Computed values

r²SCAN run on CrGdOS2 (#12) finished: minimum chromium–oxygen bond distance d_min = 1.97 Å, minimum gadolinium–oxygen bond distance d_min = 2.27 Å, minimum chromium–sulfur bond distance d_min = 2.41 Å
r2SCAN+rVV10 run on LuSe2Br2 (#2) finished: Se–Se nearest-neighbor distance = 2.27 Å, minimum lutetium–bromine bond distance d_min = 2.72 Å
r²SCAN run on NiLa3Ge2 (#62) finished: minimum nickel–germanium bond distance d_min = 2.58 Å, minimum lanthanum–nickel bond distance d_min = 2.96 Å
r²SCAN run on RhSi64 (P-43m) finished: Si–Si nearest-neighbor distance = 2.32 Å, minimum rhodium–silicon bond distance d_min = 2.45 Å
r2SCAN+rVV10 run on P15H (#2) finished: minimum phosphorus–hydrogen bond distance d_min = 1.43 Å, P–P nearest-neighbor distance = 2.18 Å
r²SCAN run on Ti6CrRu5 (Immm) finished: minimum titanium–ruthenium bond distance d_min = 2.64 Å, minimum titanium–chromium bond distance d_min = 2.66 Å
r²SCAN run on Au3Pd2La (#44) finished: Au–Au nearest-neighbor distance = 2.71 Å, minimum palladium–gold bond distance d_min = 2.72 Å, minimum lanthanum–palladium bond distance d_min = 3.17 Å
r²SCAN run on Nb2Ta9 (#12) finished: minimum tantalum–niobium bond distance d_min = 2.83 Å, Ta–Ta nearest-neighbor distance = 2.85 Å
r2SCAN+rVV10 run on CsLi3Pb4Cl12 (Im-3) finished: minimum lithium–chlorine bond distance d_min = 2.50 Å, minimum lead–chlorine bond distance d_min = 2.87 Å, minimum cesium–chlorine bond distance d_min = 3.79 Å
r2SCAN+U run on NpCs2O2F4 (#12) finished: minimum neptunium–oxygen bond distance d_min = 1.79 Å, minimum neptunium–fluorine bond distance d_min = 2.19 Å, minimum cesium–fluorine bond distance d_min = 3.07 Å
r2SCAN+U+rVV10 run on CrAgF6 (#2) finished: minimum chromium–fluorine bond distance d_min = 1.78 Å, minimum silver–fluorine bond distance d_min = 2.09 Å
r2SCAN+rVV10 run on C6H5ClN2O2 (#2) finished: minimum hydrogen–nitrogen bond distance d_min = 1.01 Å, minimum carbon–hydrogen bond distance d_min = 1.08 Å, minimum oxygen–nitrogen bond distance d_min = 1.24 Å, minimum carbon–nitrogen bond distance d_min = 1.33 Å, C–C nearest-neighbor distance = 1.37 Å, minimum carbon–chlorine bond distance d_min = 1.73 Å